First-principles data

| compound | case | theory | remark | result |
|---|---|---|---|---|
| aqueous deprotonation step [Ni(C$_2$H$_5$O$_7$P$_2$)(H$_2$O)$_4$]⁻ → [Ni(C$_2$H$_4$O$_7$P$_2$)(H$_2$O)$_4$]²⁻ + H⁺ | ligand, in any protonation state: 1-hydroxyethane-1,1-diphosphonate | PBE0-D3(BJ)/SMD//B3LYP-D4 with no outer waters and a literature proton hydration energy | the same calculation in ωB97M-V/SMD missed its lab check; the method's mean absolute error on like measurements is 4.1 log units | acid dissociation constant (pKa) at 25 °C 11.1 |
| [Sb(OH)$_2$(H$_2$O)$_2$]⁺ = [Sb(OH)$_3$] + H$_2$O + H⁺ (aqueous) | - | PBE0-D3(BJ)/SMD//B3LYP-D4 with 12 explicit outer waters | the same calculation in ωB97M-V/SMD missed its lab check; the method's mean absolute error on like measurements is 2.2 log units | acid dissociation constant (pKa) at 25 °C 0.8 |
| acid dissociation [Mn(OH)$_2$(H$_2$O)$_4$]⁺ ⇌ [Mn(OH)$_3$(H$_2$O)$_3$] + H⁺ in water | - | PBE0-D3(BJ)/SMD//B3LYP-D4 with no outer waters and a literature proton hydration energy | the same calculation in ωB97M-V/SMD missed its lab check; the method's mean absolute error on like measurements is 4.1 log units | acid dissociation constant (pKa) at 25 °C 5.2 |
| acid–base equilibrium [Co(NH$_3$)$_2$(H$_2$O)$_4$]²⁺ ⇌ H⁺ + [Co(NH$_3$)$_2$(OH)(H$_2$O)$_3$]⁺ in aqueous medium | - | r2SCAN-D4/SMD//B3LYP-D4 with no outer waters and a literature proton hydration energy | the same calculation in ωB97M-V/SMD missed its lab check; the method's mean absolute error on like measurements is 4.0 log units | acid dissociation constant (pKa) at 25 °C 10.1 |
| aqueous dissociation ([Fe(C$_2$H$_5$NO$_2$)(OH)(H$_2$O)$_4$]^2+ = [Fe(C$_2$H$_4$NO$_2$)(OH)(H$_2$O)$_3$]^+ + H$_2$O + H^+) | ligand, in any protonation state: glycinate | r2SCAN-D4/SMD//B3LYP-D4 with 12 explicit outer waters | the same calculation in ωB97M-V/SMD missed its lab check; the method's mean absolute error on like measurements is 2.6 log units | acid dissociation constant (pKa) at 25 °C 0.8 |
| aqueous deprotonation step [CoF$_4$(H$_2$O)$_2$]⁻ → [CoF$_4$(OH)(H$_2$O)]²⁻ + H⁺ | - | PBE0-D3(BJ)/SMD//B3LYP-D4 with no outer waters and a literature proton hydration energy | the same calculation in ωB97M-V/SMD missed its lab check; the method's mean absolute error on like measurements is 4.1 log units | acid dissociation constant (pKa) at 25 °C 13.1 |
| deprotonation of [Cd(OH)$_2$(H$_2$O)$_3$] in water to give [Cd(OH)$_3$(H$_2$O)]⁻, H$_2$O and H⁺ | - | LC-ωPBE-D3(BJ)/SMD//B3LYP-D4 with no outer waters and a literature proton hydration energy | the same calculation in ωB97M-V/SMD missed its lab check; the method's mean absolute error on like measurements is 4.1 log units | acid dissociation constant (pKa) at 25 °C 14.6 |
| aqueous deprotonation step [TeO(HO$_2$)(OH)$_4$]⁻ → [TeO$_2$(HO$_2$)(OH)$_3$]²⁻ + H⁺ | ligand, in any protonation state: peroxide | ωB97M-V/SMD//B3LYP-D4 with 12 explicit outer waters plus a DLPNO-CCSD(T) correction found without them | the same calculation in ωB97M-V/SMD missed its lab check; the method's mean absolute error on like measurements is 1.9 log units | acid dissociation constant (pKa) at 25 °C 9.7 |
| aqueous deprotonation step [Pd(OH)$_5$(H$_2$O)]⁻ → [Pd(OH)$_6$]²⁻ + H⁺ | - | PBE0-D3(BJ)/SMD//B3LYP-D4 with 12 explicit outer waters | the same calculation in ωB97M-V/SMD missed its lab check; the method's mean absolute error on like measurements is 2.2 log units | acid dissociation constant (pKa) at 25 °C 6.5 |
| acid dissociation [BiF(H2O)7]²⁺ ⇌ [BiF(OH)(H2O)3]⁺ + 3 H2O + H⁺ in water | - | ωB97M-V/SMD//B3LYP-D4 with 12 explicit outer waters plus a DLPNO-CCSD(T) correction found without them | the same calculation in ωB97M-V/SMD missed its lab check; the method's mean absolute error on like measurements is 1.9 log units | acid dissociation constant (pKa) at 25 °C 1.8 |
| acid dissociation [Ni(C$_2$H$_4$NO$_2$)(H$_2$O)$_4$]⁺ ⇌ [Ni(C$_2$H$_4$NO$_2$)(OH)(H$_2$O)$_3$] + H⁺ in water | ligand, in any protonation state: glycinate | r2SCAN-D4/SMD//B3LYP-D4 with no outer waters and a literature proton hydration energy | the same calculation in ωB97M-V/SMD missed its lab check; the method's mean absolute error on like measurements is 4.0 log units | acid dissociation constant (pKa) at 25 °C 13.6 |
| aqueous dissociation ([Sn(NH$_3$)(H$_2$O)$_5$]^2+ = [Sn(NH$_3$)(OH)(H$_2$O)$_3$]^+ + H$_2$O + H^+) | - | ωB97M-V/SMD//B3LYP-D4 with no outer waters and a literature proton hydration energy | this method missed its lab check; the method's mean absolute error on like measurements is 4.1 log units | acid dissociation constant (pKa) at 25 °C -0.6; Δ$_r$G⦵(25 °C) -3.7 kJ mol⁻¹ |